First-principles data

When Ba$_{3}$TaVO$_{8}$ (P$\bar{3}$) is calculated with HSE06, the computed E$_{g}$^dir is 5.22 eV.
When MnPdF$_{4}$ (Cmmm) is calculated with HSE06, the computed E$_{g}$^dir is 2.53 eV and the crystallographic density D$_{x}$ is 4.79 g/cm^3.
We ran r2SCAN on BaAl$_{2}$O$_{4}$ (Ama2) and found that its computed E$_{g}$^dir is 4.54 eV. Measurements on BaAl2O4 (P63) find a band gap of 5.8 eV (approximate).
When YCl2F (P63/mmc) is calculated with rev-vdW-DF2, the computed E$_{g}$^dir is 4.29 eV.